Computed values

ωB97M-V//r2SCAN+rVV10 gives the reaction As4(g) → As4* (adsorption of a growth species) on clean GaAs (111)A substrate with the (2×2) surface structure (cell cross-section 1.66 nm² parallel to the surface) (remark: not checked against measurements) an energy change on adsorption ΔE of -0.72 eV.
PBEsol ΔSCF on HSE06 geometries predicts that an O atom (bonded to 4 La at 2.25 to 3.14 Å; 6.3 Å from the defect's centre; 4.9 Å into the amorphous La2O3 from the other interface) at an O vacancy (charge +1; spin moment 1 μB; 3.5 Å into the amorphous La2O3 from the interface) in a stack of amorphous La₂O₃ on an amorphous HfO₂ substrate (remark: atoms' shifts narrowly missed their lab check; one small model of the interface; the mean of any spin-split line) has a ΔE_B(O 1s) relative to the same atom in the defect-free system of 0.07 eV.
RPBE on rescaled rev-vdW-DF2 geometries predicts that subsurface chlorine occupying an interstitial position in Cu(100) (1.7 × 10¹⁴ Cl atoms/cm², most stable position in the 2.15–4.3 Å depth range) (remark: the same calculation in rev-vdW-DF2 missed its lab check on pure metals; metastable, as a structure with a displaced host atom lies over 1 eV lower) has an absorption energy E_abs of Cl referenced to HCl(g) − 1/2 H₂(g) (negative when exothermic) of 4.60 eV and a ΔE relative to on-surface Cl of 5.43 eV.
rev-vdW-DF2 gives the reaction Rh(CH2CHCHCH2)(Cp)* + H* → Rh(CH2CHCHCH2)* + CpH* on Rh(111) precovered with 12.7 H per nm² (1.57 nm² of surface per periodic cell) (remark: this method missed its lab check on clean surfaces' barriers; the clean surface's value is doubtful; the barrier may be too low, as DFT didn't follow the whole path; the clean surface's cell may differ in width) a ΔE_TS relative to the clean surface (gas-phase reference for both) of 0.21 eV.